First-principles data

AlCoPtNi [Pmmm, No. 47] (+2% uniaxial strain along [001], other dimensions held) was studied in PET-OMat-S (machine-learned potential), where its E$_{strained}$ − E$_{unstrained}$ equals 3.515 meV/atom and its uniaxial stress (tension positive) equals 4.336 GPa. Within MACE-MPA-0 (machine-learned potential), YNi$_2$Si$_2$ [I4/mmm, No. 139] (+0.75% biaxial strain in the (001) plane) is found to have an E$_{strained}$ − E$_{unstrained}$ of 0.952 meV/atom and a direction-averaged in-plane stress σ$_{ip}$ (positive for tension) of 1.321 GPa. Within GFN1-xTB (tight binding), GaAl4As5 [R3m] (+3.6% biaxial strain in the (0001) plane, other dimensions held) is found to have an E$_{strained}$ − E$_{unstrained}$ of 24.46 meV/atom and a direction-averaged in-plane stress σ$_{ip}$ (positive for tension) of 4.449 GPa. Within GGA-PBE, GeSi$_2$N$_4$ [R3m, No. 160] (-3% uniaxial strain along [0001]) is found to have an E$_{strained}$ − E$_{unstrained}$ of 16.38 meV/atom and a uniaxial stress (tension positive) of -19.57 GPa.